We ran r2SCAN+U, with HSE06's ε∞ on monoclinic CuBe4O5 (C2) and found that its low-frequency dielectric constant is 12.9. When the (101) facet of tetragonal AgZn2AlO4 (I-42m) is calculated with r2SCAN, the valence band maximum below the vacuum level is 5.81 eV.